First-principles data

HSE06 on r2SCAN geometries gives a Ga atom (bonded to 4 O; 3.82 Å from the defect) at an O vacancy (charge +2; the missing O was bonded to 1 In, 1 Ga and 1 Zn; nearest metals Zn at 2.3 Å, Zn at 2.8 Å, Ga at 3.0 Å, Ga at 3.0 Å and In at 3.2 Å) in melt-quenched amorphous InGaZnO<sub>4</sub> (quench rate 3 K/ps) (remark: such values missed their lab check; a learned potential made the glass) a ⁷¹Ga quadrupole coupling C_Q (eQV_zz/h) of -17.0 MHz.

DFT (r2SCAN) predicts that a Ga atom (bonded to 5 O; 3.06 Å from the defect) at interstitial H (charge -1; as a hydroxyl; nearest metals Ga at 2.6 Å, Ga at 2.6 Å, Ga at 2.8 Å, Ga at 2.9 Å and Ga at 3.1 Å) in Ga<sub>2</sub>O<sub>3</sub> with an amorphous structure (remark: such values missed their lab check; a learned potential made the glass; metals trap two of the electrons, and in HSE06 such forms are almost never as stable as charge +1; includes a lasting rearrangement of the glass) has a ⁷¹Ga quadrupole coupling C_Q (eQV_zz/h) of -16.9 MHz and a quadrupolar asymmetry of 0.48.

DFT (r2SCAN) predicts that a Ga atom (bonded to 4 O; 3.18 Å from the defect) at an O vacancy holding two H (charge 0; as two H on metals; the missing O was bonded to 3 In and 1 Zn; nearest metals Zn at 2.1 Å, In at 2.2 Å, In at 2.3 Å, In at 2.5 Å and Zn at 3.1 Å) in amorphous In-Ga-Zn oxide (In:Ga:Zn = 4:2:3) (remark: such values missed their lab check; a learned potential made the glass; the sign means little, as η is near 1) has a ⁷¹Ga quadrupole coupling C_Q (eQV_zz/h) of -15.5 MHz and a quadrupolar asymmetry of 0.99.

LAK on r2SCAN geometries gives a Ga atom (bonded to 4 O at 1.80 to 1.86 Å) (the lower in coupling of 2 such) in a-InGaZnO (In:Ga:Zn = 2:2:1) (pristine structure from quench run 2) (remark: such values missed their lab check; a learned potential made the glass; the sign means little, as η is near 1) a ⁷¹Ga quadrupole coupling C_Q (eQV_zz/h) of -13.9 MHz.